Computed values

Task: estimate the r2SCAN+rVV10 result for glassy Hf0.8Ta0.15Zr0.05O2.075 (remark: a learned potential made the glass).
Answer: specific heat capacity in the harmonic approximation at 100 K 0.117 J g⁻¹ K⁻¹, specific heat capacity in the harmonic approximation at 150 K 0.174 J g⁻¹ K⁻¹, specific heat capacity in the harmonic approximation at 200 K 0.219 J g⁻¹ K⁻¹, specific heat capacity in the harmonic approximation at 250 K 0.253 J g⁻¹ K⁻¹, specific heat capacity in the harmonic approximation at 300 K 0.278 J g⁻¹ K⁻¹ and specific heat capacity in the harmonic approximation at 400 K 0.310 J g⁻¹ K⁻¹

Task: estimate the r²SCAN result for amorphous Co61Ti18Zr11Hf10 (remark: a learned potential made the glass).
Answer: specific heat capacity in the harmonic approximation at 100 K 0.213 J g⁻¹ K⁻¹, specific heat capacity in the harmonic approximation at 150 K 0.272 J g⁻¹ K⁻¹, specific heat capacity in the harmonic approximation at 200 K 0.300 J g⁻¹ K⁻¹, specific heat capacity in the harmonic approximation at 250 K 0.314 J g⁻¹ K⁻¹, specific heat capacity in the harmonic approximation at 300 K 0.323 J g⁻¹ K⁻¹ and specific heat capacity in the harmonic approximation at 400 K 0.332 J g⁻¹ K⁻¹

Task: estimate the r2SCAN+rVV10 result for glassy As10Sb20Se53Te17 (remark: a learned potential made the glass).
Answer: specific heat capacity in the harmonic approximation at 100 K 0.201 J g⁻¹ K⁻¹, specific heat capacity in the harmonic approximation at 150 K 0.229 J g⁻¹ K⁻¹, specific heat capacity in the harmonic approximation at 200 K 0.242 J g⁻¹ K⁻¹, specific heat capacity in the harmonic approximation at 250 K 0.249 J g⁻¹ K⁻¹, specific heat capacity in the harmonic approximation at 300 K 0.252 J g⁻¹ K⁻¹ and specific heat capacity in the harmonic approximation at 400 K 0.256 J g⁻¹ K⁻¹

Task: estimate the r2SCAN+rVV10 result for glassy Al0.82Ti0.13Ta0.05O1.615 (remark: a learned potential made the glass).
Answer: specific heat capacity in the harmonic approximation at 500 K 0.865 J g⁻¹ K⁻¹ and specific heat capacity in the harmonic approximation at 600 K 0.909 J g⁻¹ K⁻¹